Relaxed structures from a DFT study of Al(CH3) adsorbed on Al/Co-terminated CoAl(110) precovered with 14.3 Al per nm²

They can include metastable forms and reference structures, such as a clean host or a free molecule. Learned potentials proposed many of the starting structures, and made any amorphous part.

A slab (Al46CCo32H3), relaxed in rev-vdW-DF2 with the first 32 atoms held:
82
Lattice="9.8332 0 0 -3.2777 9.2708 0 0 0 25" pbc="T T F"
Al 0 0 6
Co 2.458 0 6
Al 4.917 0 6
Co 7.375 0 6
Co -0.819 2.318 6
Al 1.639 2.318 6
Co 4.097 2.318 6
Al 6.555 2.318 6
Al -1.639 4.635 6
Co 0.819 4.635 6
Al 3.278 4.635 6
Co 5.736 4.635 6
Co -2.458 6.953 6
Al 0 6.953 6
Co 2.458 6.953 6
Al 4.917 6.953 6
Co 0.819 1.159 8.007
Al 3.278 1.159 8.007
Co 5.736 1.159 8.007
Al 8.194 1.159 8.007
Al 0 3.477 8.007
Co 2.458 3.477 8.007
Al 4.917 3.477 8.007
Co 7.375 3.477 8.007
Co -0.819 5.794 8.007
Al 1.639 5.794 8.007
Co 4.097 5.794 8.007
Al 6.555 5.794 8.007
Al -1.639 8.112 8.007
Co 0.819 8.112 8.007
Al 3.278 8.112 8.007
Co 5.736 8.112 8.007
Al 0.004 0.007 10.016
Co 2.458 -0.001 10.01
Co 7.371 0.003 9.997
Co -0.819 2.317 10.014
Al 1.636 2.312 10.025
Co 4.097 2.318 10.002
Al 6.559 2.323 10.024
Co 0.824 4.633 9.997
Al 3.282 4.64 10.024
Co 5.737 4.636 10.01
Al 8.19 4.628 10.016
Al 4.912 6.947 10.016
Co -2.458 6.953 9.992
Al 0.005 6.96 10.016
Co 2.458 6.953 10.014
Al 1.635 9.266 10.025
Al 3.292 1.179 12.003
Co 5.746 1.153 12.042
Al 8.201 1.16 12.012
Al -0.006 3.475 12.011
Co 2.449 3.484 12.042
Al 4.904 3.459 12.005
Co -0.799 5.779 12.001
Al 1.637 5.801 12.011
Al 6.582 5.832 12.01
Al -1.666 8.073 12.009
Al 3.278 8.106 12.011
Co 5.715 8.127 12.001
Co 0.849 1.126 12.111
Co 7.346 3.508 12.108
Co 4.136 5.778 12.108
Co 0.779 8.129 12.111
Al 6.668 2.151 14.058
Al 1.527 2.489 14.059
Al -1.488 4.663 14.057
Al 3.082 4.686 14.058
Al 0.021 6.801 14.06
Al 4.892 7.104 14.058
Al 1.837 9.222 14.059
Al 6.404 9.241 14.061
Al 2.46 0.003 14.449
Al 5.735 4.634 14.462
Al 4.097 2.318 14.754
Al -0.819 2.317 15.116
Al 2.456 6.953 15.116
Al -2.456 6.956 15.447
C -2.456 6.953 17.427
H 7.679 5.969 17.817
H 6.377 7.188 17.822
H -1.751 7.703 17.818

A slab (Al46CCo32H3), relaxed in rev-vdW-DF2 with the first 32 atoms held:
82
Lattice="9.8332 0 0 -3.2777 9.2708 0 0 0 25" pbc="T T F"
Al 0 0 6
Co 2.458 0 6
Al 4.917 0 6
Co 7.375 0 6
Co -0.819 2.318 6
Al 1.639 2.318 6
Co 4.097 2.318 6
Al 6.555 2.318 6
Al -1.639 4.635 6
Co 0.819 4.635 6
Al 3.278 4.635 6
Co 5.736 4.635 6
Co -2.458 6.953 6
Al 0 6.953 6
Co 2.458 6.953 6
Al 4.917 6.953 6
Co 0.819 1.159 8.007
Al 3.278 1.159 8.007
Co 5.736 1.159 8.007
Al 8.194 1.159 8.007
Al 0 3.477 8.007
Co 2.458 3.477 8.007
Al 4.917 3.477 8.007
Co 7.375 3.477 8.007
Co -0.819 5.794 8.007
Al 1.639 5.794 8.007
Co 4.097 5.794 8.007
Al 6.555 5.794 8.007
Al -1.639 8.112 8.007
Co 0.819 8.112 8.007
Al 3.278 8.112 8.007
Co 5.736 8.112 8.007
Al 0.003 0.001 10.021
Co 2.457 -0.001 10.015
Co 7.376 -0.001 10.008
Al 1.634 2.308 10.011
Co 4.1 2.316 10.005
Al 6.558 2.32 10.023
Co 9.013 2.316 10.009
Co 0.818 4.636 9.991
Al 3.285 4.643 10.01
Co 5.737 4.636 10.015
Al 8.188 4.633 10.013
Al 0 6.96 10.013
Co 2.46 6.955 10.008
Al 4.917 6.95 10.02
Co 7.372 6.955 10.004
Al 1.638 9.268 10.022
Al 3.287 1.161 12.025
Al 8.209 1.152 12.016
Al -0.005 3.492 12.002
Co 2.46 3.476 11.977
Al 4.918 3.468 12.025
Co -0.831 5.802 12.013
Al 1.623 5.794 12.001
Al 6.562 5.809 12.031
Al -1.651 8.101 12.03
Al 3.289 8.1 12.014
Co 5.735 8.112 12.05
Co 0.828 1.155 12.091
Co 5.747 1.151 12.051
Co 7.373 3.486 12.079
Co 4.104 5.788 12.088
Co 0.809 8.111 12.077
Al 6.667 2.171 14.04
Al 1.606 2.468 13.998
Al 3.128 4.621 13.997
Al -1.575 4.707 14.044
Al -0.043 6.871 14.041
Al 1.814 9.211 14.041
Al 4.954 7.034 14.081
Al 6.491 9.201 14.082
Al 2.481 0.03 14.7
Al 5.717 4.603 14.701
Al 4.148 2.282 14.785
Al -0.791 2.289 14.997
Al 2.493 6.936 15.013
Al 0.758 4.676 15.557
C 0.856 4.625 17.539
H 1.877 4.388 17.877
H 0.179 3.865 17.957
H 0.57 5.598 17.967

A slab (Al46CCo32H3), relaxed in rev-vdW-DF2 with the first 32 atoms held:
82
Lattice="9.8332 0 0 -3.2777 9.2708 0 0 0 25" pbc="T T F"
Al 0 0 6
Co 2.458 0 6
Al 4.917 0 6
Co 7.375 0 6
Co -0.819 2.318 6
Al 1.639 2.318 6
Co 4.097 2.318 6
Al 6.555 2.318 6
Al -1.639 4.635 6
Co 0.819 4.635 6
Al 3.278 4.635 6
Co 5.736 4.635 6
Co -2.458 6.953 6
Al 0 6.953 6
Co 2.458 6.953 6
Al 4.917 6.953 6
Co 0.819 1.159 8.007
Al 3.278 1.159 8.007
Co 5.736 1.159 8.007
Al 8.194 1.159 8.007
Al 0 3.477 8.007
Co 2.458 3.477 8.007
Al 4.917 3.477 8.007
Co 7.375 3.477 8.007
Co -0.819 5.794 8.007
Al 1.639 5.794 8.007
Co 4.097 5.794 8.007
Al 6.555 5.794 8.007
Al -1.639 8.112 8.007
Co 0.819 8.112 8.007
Al 3.278 8.112 8.007
Co 5.736 8.112 8.007
Al 0.007 0.003 10.013
Co -0.819 2.32 10.009
Al 1.636 2.316 10.023
Co 4.095 2.32 10.005
Al 6.56 2.327 10.011
Co 0.818 4.636 10.008
Al 3.279 4.639 10.022
Co 5.737 4.636 10.015
Al 8.192 4.634 10.02
Al 4.916 6.946 10.013
Co -2.455 6.951 10.004
Al 0 6.956 10.02
Co 2.457 6.952 10.009
Co -0.82 9.27 10.015
Al 1.632 9.263 10.01
Co 4.099 9.27 9.991
Al 8.199 1.144 12.002
Al 3.277 1.168 12.025
Co 5.735 1.16 11.977
Al -0.015 3.483 12.015
Al 4.908 3.475 12.025
Al 1.628 5.806 12.015
Al 6.568 5.805 12.03
Al -1.645 8.097 12.031
Al 3.294 8.112 12.001
Co 5.748 8.104 12.014
Co 0.822 1.149 12.079
Co 2.448 3.484 12.05
Co 7.367 3.481 12.089
Co -0.818 5.793 12.05
Co 4.107 5.795 12.079
Co 0.812 8.118 12.089
Al 5.069 0.014 13.997
Al 6.591 2.168 13.997
Al 1.528 2.464 14.04
Al 3.102 4.692 14.04
Al 4.962 7.035 14.043
Al 6.493 9.2 14.044
Al -1.575 4.701 14.082
Al -0.037 6.87 14.082
Al 2.48 0.031 14.699
Al 5.713 4.604 14.701
Al 4.048 2.352 14.786
Al 8.989 2.345 15.001
Al 2.427 6.968 15.009
Al 4.158 9.231 15.557
C 7.351 0.015 17.54
H 7.594 1.019 17.924
H 3.066 9.028 17.902
H 4.789 8.573 17.977
